First-principles data

Within PBEsol ΔSCF on HSE06 geometries, a Si atom (bonded to 3 Si at 2.37 to 2.48 Å; 2.1 Å from the defect's centre; 8.6 Å into the Si from the interface) at a Si vacancy (charge +1; spin moment 1 μB; 7.6 Å into the Si from the interface) in a stack of SiO₂/Si(001) under 1.5% biaxial tension (remark: atoms' shifts narrowly missed their lab check; one small model of the interface; the mean of any spin-split line; the frozen core made Si's shifts 12% too large in test molecules) is found to have a Si 2p core-level shift relative to the same atom in the defect-free structure of 0.41 eV.

A Si atom (bonded to 3 C at 1.87 to 1.93 Å and 1 Si at 2.44 Å; 2.1 Å from the defect's centre; 0.7 Å into the 4H-SiC from the interface) at an O vacancy with added H (charge +1; 0.7 Å into the amorphous SiO2 from the interface) in a stack of heterostructure of SiO₂ on 4H-SiC with (112̄0) substrate orientation was studied in PBEsol ΔSCF on HSE06 geometries (remark: atoms' shifts narrowly missed their lab check; one small model of the interface; the passivant doesn't stay bonded at the defect; the frozen core made Si's shifts 12% too large in test molecules), where its Si 2p BE shift (reference: mean peak position inside defect-free 4H-SiC) equals 0.64 eV, its Si 2p core-level shift in the initial-state approximation, relative to the average for atoms inside the 4H-SiC in the absence of the defect equals 0.68 eV and its final-state (FS) part of the silicon 2p photoemission line shift from the interior average of the 4H-SiC in the absence of the defect equals -0.04 eV.

Within HSE06 ΔSCF, a Si atom (bonded to 4 Si at 2.34 to 2.38 Å; 2.7 Å from the defect's centre; 1.8 Å into the Si from the Si/SiO2 interface at the channel's upper face) at interstitial H (charge -1; 0.9 Å into the Si from the Si/SiO2 interface at the channel's upper face) in a stack of HfO₂/SiO₂/(001) Si heterostructure (remark: atoms' shifts narrowly missed their lab check; one small model of the interface; the frozen core made Si's shifts 12% too large in test molecules) is found to have a Si 2p binding energy minus its mean over interior atoms of the silicon without the defect of -0.88 eV.

A Si atom (bonded to 1 H at 1.79 Å and 4 C at 1.90 to 1.95 Å; bonded to the added H; 5.8 Å into the 4H-SiC from the interface at the Si face (0001) of 4H-SiC) at interstitial H (charge -1; 5.2 Å into the 4H-SiC from the interface at the Si face (0001) of 4H-SiC) in a stack of heterostructure of Al₂O₃ on 4H-SiC with (0001) substrate orientation was studied in r2SCAN ΔSCF on HSE06 geometries (remark: atoms' shifts narrowly missed their lab check; one small model of the interface; the frozen core made Si's shifts 12% too large in test molecules), where its Si 2p core-level shift relative to the same atom in the defect-free structure equals -0.52 eV.

Within HSE06 ΔSCF on r2SCAN geometries, a Ni interstitial neighboring a substitutional Ga impurity in silicon-I (charge -1, atom: Si with 3 Si at 2.34 Å and 1 Ga at 2.39 Å, 2.4 Å from the defect) (remark: such values missed their lab check; one k-point can split like atoms by about 0.3 eV; the frozen core may make Si's shifts 10 to 20% too large) is found to have a Si 2p binding energy shift with respect to the pristine bulk of -0.74 eV.

Within PBEsol ΔSCF on HSE06 geometries, a Si atom (bonded to 1 H at 1.66 Å, 3 Si at 2.32 to 2.33 Å and 1 Ge at 2.57 Å; bonded to the added H; 8.0 Å into the Si0.75Ge0.25 from the other interface) at interstitial H (charge -1; 8.9 Å into the Si0.75Ge0.25 from the interface) in a stack of SiO2 on Si0.75Ge0.25(001) strained to Si (remark: atoms' shifts narrowly missed their lab check; one small model of the interface; the alloy is an ordered stand-in; the frozen core made Si's shifts 12% too large in test molecules) is found to have a Si 2p core-level shift relative to the same atom in the defect-free structure of -0.40 eV, a ΔEB^initial(Si 2p) vs. the same atom without the defect of -0.43 eV and a final-state (screening) contribution to the Si 2p binding energy shift relative to the same atom in the defect-free structure of 0.03 eV.

An added Si atom (bonded to 3 N at 1.69 to 1.72 Å; 1.3 Å into the GaN from the interface at the Ga face (0001) of GaN) at a Ga dangling bond (backed by three N) with Si in place of the Ga (charge +2; 1.3 Å into the GaN from the interface at the Ga face (0001) of GaN) in a stack of SiO₂/GaN structure with polar interfaces was studied in PBEsol ΔSCF on HSE06 geometries (remark: atoms' shifts narrowly missed their lab check; one small model of the interface; the frozen core made Si's shifts 12% too large in test molecules; includes this model's interface dipole), where its Si 2p core-level shift with respect to the mean binding energy in the interior of a-SiO₂ without the defect equals 0.66 eV, its initial-state part of ΔEB(Si 2p) w.r.t. the mean EB of interior sites in amorphous SiO₂ with the defect absent equals 2.07 eV and its final-state contribution to the Si 2p core-level shift relative to the mean line inside defect-free amorphous SiO₂ equals -1.41 eV.

A Zr monovacancy neighboring F replacing O in zircon-type ZrSiO₄ (charge -3, atom: Si with 3 O at 1.60 Å and 1 F at 1.62 Å, 1.6 Å from the defect) was studied in HSE06 ΔSCF on r2SCAN geometries (remark: such values missed their lab check; the frozen core may make Si's shifts 10 to 20% too large), where its Si 2p binding energy shift with respect to the pristine bulk equals 0.09 eV.